First-principles data

compound, space group, functional, mean linear thermal expansion at 300 K by PBEsol [10⁻⁶/K], mean Grüneisen parameter at 300 K by PBEsol, thermal pressure coefficient at 300 K by PBEsol [MPa/K]
Li4SrP2, "R-3m, #166", "PBEsol, quasi-harmonic to first order", 19.5, 1.22, 2.48